First-principles data

GFN1-xTB (tight binding) run on GeSi5N8 [I-4, no. 82], biaxially strained by -0.8% in the (001) plane (remark: doubtful) finished: harmonic mean of the directional hole effective masses = 2.236 m_e
LDA+U run on brookite (TiO2), biaxially strained by +1.6% in the (010) plane finished: computed direct band gap = 2.682 eV; vs expt.: unstrained TiO2 (brookite, Pbca): band gap = 3.0 eV